Simulation summary

Q: What does ωB97M-V/SMD//B3LYP-D4 give for the third transition state in the aqueous cleavage of the Ti-O bond of Ti(OH)3-OTi(OH)3 (a cluster model of TiO2) by HF with H3O⁺ (3 further explicit waters, etchant at 1 mol/L, its parts already together, a path on which the metal first binds the new group; at this point: Ti-O breaks)?
A: The central Ti atomic charge (IAO) is 1.56 e and the IAO charge on the leaving O is -0.74 e.